I migration by the interstitial mechanism in NiSi in Pnma (at rest I takes a site of Si and pushes that atom out) was studied in RPBE on rescaled r2SCAN geometries (remark: not checked against measurements; the lowest interstitial has a host atom off its site, which may take a high barrier to reach; the small cell strains the interstitial, raising its energy; the small cell strains the saddle, raising its energy), where its [010] migration barrier ΔE_mig without zero-point vibrational energy (ZPVE) equals 1.87 eV and its Em along [010] (incl. r2SCAN ZPE) equals 1.86 eV.